Simulation summary

The band of the Si-H stretch of SiH bonded to three Si (one mode per cell) at the reacting site before the step N-H* + SiMe3(NMe2) → N-SiMe3* + HNMe2 on (NH2 + H)/Si(100)-(2×1) with one pair on every dimer and all pairs oriented alike along the row (1.2 nm² cell) was studied in GGA-PBEsol, where its ω_harm equals 2062 cm^-1.
The band of the antisymmetric Hf-O stretch of O bonded to three Hf (mixed with the skeletal bend at Hf bonded to seven O; the 3rd highest in wavenumber of 3 such; one mode per cell) at the reacting site after the step O-H* + HfCl4 → O-HfCl3* + HCl on (001) facet of monoclinic HfO2 hydroxylated to 7.6 bridging OH sites per nm² (1.1 nm² cell) was studied in rev-vdW-DF2 (remark: such values missed their lab check in r2SCAN+rVV10; the product may have lower forms; less sure, as it couples to atoms that were held), where its ω_harm equals 495 cm^-1.
Within rev-vdW-DF2, the band of the O-H stretch of OH bonded to Si (one mode per cell) at the reacting site after the step O-H* + O-MoCl4* → (O)2MoCl3* + HCl (earlier: MoCl5 binds at O-H and loses Cl as HCl) on amorphous SiO2 surface with 4.1 OH groups per nm² (1.5 nm² cell) (remark: such values missed their lab check in r2SCAN+rVV10; one small patch, and a learned potential made the glass; the product may have lower forms) is found to have an ω_harm of 3715 cm^-1.
Ti on Si's site next to interstitial H in β-Si3N4 (space group P63/m) (charge -1, Cs symmetry, local vibrational mode: the 2nd highest of 8) was studied in r²SCAN, where its harmonic vibrational wavenumber equals 1649 cm^-1.
The band of the N-H stretch of NH bonded to N and two Ru (one mode per cell) at the reacting site after the step N2H4 → NHNH2* + H* (N2H4 dissociates at a bond to H) on Ru(0001) with no preadsorbed species (1.0 nm² cell) was studied in GGA-PBEsol (remark: such values missed their lab check in r2SCAN+rVV10; the product may have lower forms), where its ω_harm equals 3326 cm^-1.
The band of the O-H stretch of OH bonded to two Al (one mode per cell) at the reacting site after the step O-H* + MoOCl4 → O-MoOCl3* + HCl on hydroxylated α-Al2O3(0001) slab bearing 15.3 bridging OH per square nanometer of surface (1.4 nm² cell) was studied in r2SCAN+rVV10 (remark: such values missed their lab check in r2SCAN+rVV10; the product may have lower forms), where its ω_harm equals 3832 cm^-1, its Morse-estimated fundamental ν01 equals 3644 cm^-1 and its harmonic frequency ω of the deuterated analog (D for H) equals 2789 cm^-1.
A C–O defect pair (C_{i}–O_{i}) in 4H-SiC (4H polytype, charge +1, Cs symmetry, local vibrational mode: the 2nd highest of 4, shared by the defect's C and O) was studied in r²SCAN, where its harmonic vibrational wavenumber equals 1097 cm^-1, its ω_harm (¹²C → ¹³C at the defect's C) equals 1080 cm^-1, its harmonic vibrational frequency with ¹⁸O substituted for ¹⁶O at the defect O atom equals 1094 cm^-1 and its harmonic vibrational frequency with carbon-13 substituted for carbon-12 at a neighbouring site 1.47 Å from the defect's oxygen atom equals 1084 cm^-1.
Interstitial H in HfZrO4 (space group Pc) (polar orthorhombic phase, Hf and Zr in alternate (001) planes, charge -1, C1 symmetry, local vibrational mode: the highest of 3) was studied in PBEsol at r2SCAN's lattice, where its harmonic frequency calculated in the 96-atom host supercell with one k-point equals 1501 cm^-1.
The band of the rock of NH2 bonded to Al (mixed with the Al-N stretch of NH2 bonded to Al; 6 modes per cell) at the reacting site before the step N-H* + MoO2Cl2 → N-MoO2Cl* + HCl on NH2/H-terminated AlN(10-10) (one NH2 on each surface Al, one H on each surface N) (0.9 nm² cell) was studied in GGA-PBEsol, where its intensity-weighted mean harmonic frequency equals 734 cm^-1.
The band of the C-C stretch of CH3 bonded to C (mixed with the rock of CH3 bonded to C; skeletal bend at S bonded to C and three Co; one mode per cell) at the reacting site after the step EtSH → SEt* + H* (EtSH dissociates at a bond to H) on Co(0001) with no preadsorbed species (0.8 nm² cell) was studied in GGA-PBEsol (remark: such values missed their lab check in r2SCAN+rVV10; the product may have lower forms), where its ω_harm equals 1040 cm^-1.
Within ωB97X-D3(BJ), gaseous GeHBr2 (name: dibromogermyl radical) is found to have a harmonic frequency ω_1 (of 6 modes, lowest first) of 95 cm^-1, a harmonic frequency ω_2 (of 6 modes, lowest first) of 302 cm^-1, a harmonic frequency ω_3 (of 6 modes, lowest first) of 333 cm^-1, a harmonic frequency ω_4 (of 6 modes, lowest first) of 572 cm^-1, a harmonic frequency ω_5 (of 6 modes, lowest first) of 653 cm^-1 and a harmonic frequency ω_6 (of 6 modes, lowest first) of 2083 cm^-1.